Computed values

Mo$_{2}$Se$_{6}$W [Cm, No. 8], under an applied pressure of 1 GPa; r2SCAN+D3(BJ); lowest ω$_{opt}$(Γ) (< 0 if imaginary): 117.7 1/cm